Simulation summary

1. monoclinic Ag2AlBa4Zn in Cm: PBEsol energy of formation -0.2 eV per atom
2. monoclinic HKSe in P2_1/m: PBEsol energy of formation -0.7 eV per atom [measured: HKSe (R-3m): formation enthalpy = -35.9 kcal/mol (298 K)]
3. monoclinic Sn3Te8Zr in Cm: rev-vdW-DF2 energy of formation -0.3 eV per atom
4. trigonal MoS8Sn3 in P3m1: rev-vdW-DF2 energy of formation -0.5 eV per atom
5. CaClI in C2/m: r2SCAN+rVV10 energy of formation -2.4 eV per atom
6. tetragonal Al3Fe4Mn in P4/mmm: LDA (remark: doubtful) energy of formation -0.3 eV per atom
7. Cd3Hg2ZnTe6 in Cm: r2SCAN-L (remark: doubtful: it includes the strain energy of another functional's geometry) energy of formation -0.4 eV per atom
8. tetragonal Ga2Ti5Zn in I4/mmm: SevenNet-0 (machine-learned potential) energy of formation -0.4 eV per atom
9. Ni3Tl2SeS in R3m: MACE-MPA-0 (machine-learned potential) energy of formation -0.3 eV per atom
10. rhombohedral CrMoN7Ti5 in R3m: PET-OMat-S (machine-learned potential) energy of formation -1.4 eV per atom
11. tetragonal CdMnZn2 in I4/mmm: LDA energy of formation 0.2 eV per atom
12. Be2Sn2P3Sb in C2: PBEsol energy of formation -0.1 eV per atom